Task: estimate the ωB97M-V//r2SCAN+rVV10 result for the reaction O-AlMe2* + O3 → O-AlMe(OOOMe)* (oxidant's insertion; following O-H* + AlMe3 → O-AlMe2* + CH4; the grafted Al is bonded to one O and one OH of the surface) on α-cristobalite SiO2(101) with 4.9 single silanols per nm² (1.63 nm² cell) (remark: not checked against measurements; a barrierless path may exist; a lower path may exist; one determinant describes ozone poorly).
Answer: transition-state energy (relative to the separated reactants) -0.60 eV and reverse barrier 2.86 eV

Task: estimate the HSE result for Pd_Sn in rutile SnO2 (charge -1, spin 1/2, about C2h symmetry, nucleus: O with 1 Pd at 2.03 Å and 2 Sn at 2.05 Å, 2.03 Å from the atom with the most spin, mean of 2 alike).
Answer: principal ¹⁷O hyperfine value (smallest in size) -19.5 MHz, principal ¹⁷O hyperfine value (middle in size) -19.8 MHz, principal ¹⁷O hyperfine value (largest in size) -26.7 MHz and core-polarization part of the isotropic ¹⁷O hyperfine coupling 1.06 MHz

Q: What does G0W0@ωB97X-D3(BJ)//ωB97X-D3(BJ) give for gaseous SiHBr (name: bromosilylene) (remark: not checked against measurements)?
A: The binding energy of occupied level 5 (counted from the highest, with levels of like energy grouped) is 24.4 eV.

Task: estimate the r2SCAN+rVV10//rev-vdW-DF2 result for the reaction TaH3Cp2(g) + 6 SiH2I2(g) → TaSi2(s) + cyclo[CH(SiH3)CHCHCHCH](g) + 3 SiI4(g) + 5/3 CH3CCH(g) + 31/6 H2(g) (remark: this method missed its lab check, putting depositions too far uphill).
Answer: electronic reaction energy 1.83 eV, reaction free energy with each gas at 1 bar (200 °C) -0.35 eV, reaction free energy with each gas at 1 bar (300 °C) -0.78 eV and reaction free energy with each gas at 1 bar (400 °C) -1.21 eV

Task: estimate the r²SCAN result for a F_i-P_N pair in wurtzite GaN (P6_3mc, No. 186) (charge -1, Cs symmetry, atom: the defect's F, with 3 Ga, 3 N and 1 P as neighbours) (remark: the structure may be metastable in r2SCAN).
Answer: single-atom (Einstein) wavenumber (stiffest axis, with all other atoms held) 493 cm-1, single-atom (Einstein) wavenumber (middle axis, with all other atoms held) 463 cm-1 and single-atom (Einstein) wavenumber (softest axis, with all other atoms held) 379 cm-1

Q: What does HSE06 on r2SCAN+rVV10 geometries give for polar orthorhombic (Pca21) ZrO2 with Ge on 3.12% of the cation sites and Ce on 3.12% of the cation sites (stress-free, one quasi-random Zr30GeCeO64 cell, lowest unconstrained path found for polarization reversal in 32 formula units)?
A: The calculated band gap (at the transition state) is 4.13 eV.

Task: estimate the rev-vdW-DF2 result for the reaction Ir(cod)(Cp)* → Ir(cyclo[CCHCHCHCH])(cod)* + H* on Ir(111) precovered with 7.4 O per nm² (1.61 nm² cell, cod: 1,5-cyclooctadiene) (remark: the barrier may be too high, as the path starts above the reactants' lowest state).
Answer: C-H distance in the transition state (breaking bond) 1.65 Å, magnitude of the transition state's imaginary frequency (rigid slab) 861 cm-1, net Bader charge on the adsorbate in the transition state 0.42 e and zero-point correction to the forward barrier -0.17 eV

Task: estimate the HSE result for oxygen vacancy with incorporated nitrogen near the interface between amorphous HfO2 and the amorphous InGa3Zn2O8 beneath it (2.0 Å into the amorphous HfO2 from interface 1) (remark: one site in one model; includes a wider rearrangement of the stack; a lower state of another sort isn't counted; a lower structure may be missing; the defect moves or rebonds away from this site; not checked against measurements).
Answer: binding energy (positive if bound) relative to a free N atom (Fermi level at the VBM of amorphous InGa3Zn2O8) 9.64 eV and binding energy (positive if bound) relative to a free N atom (Fermi level at mid-gap of amorphous InGa3Zn2O8) 5.35 eV

Task: estimate the DD-PBE0 on HSE06 geometries result for a C_B-C_B pair in h-BN (P6_3/mmc, No. 194) (at the measured lattice, charge +1, spin 1/2, about C2v symmetry, nucleus: N with 1 C at 1.39 Å and 2 B at 1.47 to 1.48 Å, 1.39 Å from the atom with the most spin, mean of 2 alike).
Answer: isotropic ¹⁴N hyperfine coupling a -3.44 MHz, axial ¹⁴N hyperfine coupling b (A∥ = a + 2b) 1.83 MHz, quadrupole coupling eQVzz/h of ¹⁴N 2.68 MHz and net spin on the atom (in its Voronoi cell) 0.031 electrons

Q: What does rev-vdW-DF2 give for the reaction Ru(cymene)(tmm)* → Ru(CH2C(CH)CH2)(cymene)* + H* on Ru(0001) precovered with 3.8 NH per nm² (1.59 nm² cell, cymene: p-cymene, tmm: trimethylenemethane) (remark: this method missed its lab check on clean surfaces' barriers; any barrier to entering the layer is left out)?
A: The energy of the transition state relative to the gas-phase reactant is -0.48 eV.

Q: What does HSE06 ΔSCF on r2SCAN+rVV10 geometries give for a C atom (in C4H10AlO; bonded to 3 H and Al) of the adsorbed product of the step O-H* + AlMe2(OiPr) → O-AlMe(OiPr)* + CH4 on amorphous HfO2 with 6.7 OH per nm² (coverage 0.84 per nm²) (remark: not checked against measurements; one small patch, and a learned potential made the glass; the product may have lower forms)?
A: The core-level C 1s binding-energy shift (relative to C bonded to 3 H and Al in gaseous AlMe2(OiPr)) is -1.38 eV.

Q: What does HSE give for In-site Ti near the a-HfO2/a-In2O3 interface (3.0 Å into the amorphous In2O3 from interface 1) (remark: one site in one model; a metastable level; the glass itself may hold the carrier; involves a charge at which the stack's own anions bond to each other)?
A: The transition level above valence band of amorphous In2O3 (+3/+2) is 1.94 eV.